Computed values

[r²SCAN] the fcc Cu(111) / 4 atomic planes of hcp Ti(0001) / fcc Cu(111) junction, listed from the bottom up, matched at 4:3:4 surface cells, strained by up to 0.4%, each crystal's close-packed rows turned from the last one's by 30° then 30°, the two leads twinned (remark: an idealized interface): interlayer spacing at the Ti/top Cu interface = 2.27 Å, shortest Ti–Cu bond length at the upper Ti/Cu interface = 2.49 Å
[optB88-vdW//rev-vdW-DF2] the reaction C2H6* → C2H5* + H* on Si-terminated CoSi2(111) (remark: the same calculation in rev-vdW-DF2 missed its lab check): activation energy from the adsorbed reactant = 1.32 eV, energy of the activated complex relative to the reactant in the gas phase = 1.06 eV
[r²SCAN] the Ta adatom on Si-terminated C40 TaSi2(10-10), top atoms shifted to the lowest form found in the cut's own cell (remark: not checked against measurements; its lowest form is Ta on Si's site plus Si adatom; a lower path may exist; may not be converged with the cell's size; uses lower magnetic states in which it wasn't relaxed; this form of the face wouldn't be stable in equilibrium): Vineyard prefactor for hopping along [010] = 110 THz, magnitude of the imaginary mode frequency at the saddle point for the hop along [010] = 1.9 THz
[B2GP-PLYP-D3(BJ)//ωB97X-D3(BJ)] gaseous CHF=CF, name: 1,2-difluorovinyl radical (remark: not checked against measurements): vertical ionization energy = 10.49 eV, VEA = 1.24 eV, vertical detachment energy of the anion = 2.67 eV
[RPBE//rev-vdW-DF2] cleavage of adsorbed SiFI₃ into adsorbed SiI₃ and one F adatom on the Si-terminated (021) face of TiSi₂ in the C49 structure (lattice constants ordered a < c < b) (remark: the path may rise further; only an estimate, as no saddle converged; the reactant is unbound in this method, so this means little): activation energy from the adsorbed reactant = 0.26 eV
[optB86b-vdW] 5-layer stack of BN in Ab Ca Bc Cb Ba stacking, stacking notation starts at the bottom, capitals mark anions (remark: not checked against measurements): site-averaged electrostatic potential difference φ_2 − φ_1 (layers indexed bottom to top) = -117.8 mV, site-averaged electrostatic potential difference φ_3 − φ_2 (layers indexed bottom to top) = -141.5 mV, site-averaged electrostatic potential difference φ_4 − φ_3 (layers indexed bottom to top) = -1.0 mV, site-averaged electrostatic potential difference φ_5 − φ_4 (layers indexed bottom to top) = 114.4 mV
[PBEsol + Boltzmann transport with a constant mean free path] ZrAu₄ (space group #62), relaxed using the r2SCAN functional, b the shortest axis and c the longest (remark: the same calculation in r2SCAN missed its lab check): ordinary Hall effect (OHE) coefficient in a weak a-axis magnetic field at 295 K (negative for electrons) = -3.48 ×10⁻¹⁰ m³/C, ordinary RH at 295 K (H ∥ b, low-field limit, negative if electron-like) = -1.15 ×10⁻¹⁰ m³/C, ordinary weak-field Hall coefficient at 295 K with the field along the c axis (negative for electron-like carriers) = -1.23 ×10⁻¹⁰ m³/C, orientationally averaged weak-field ordinary Hall coefficient at 295 K = -1.96 ×10⁻¹⁰ m³/C
[r2SCAN-D4//ωB97X-D3(BJ)] gaseous PBr3, name: phosphorus tribromide (remark: this method's mean absolute error is over its lab check's limit): vertical ionization energy = 9.59 eV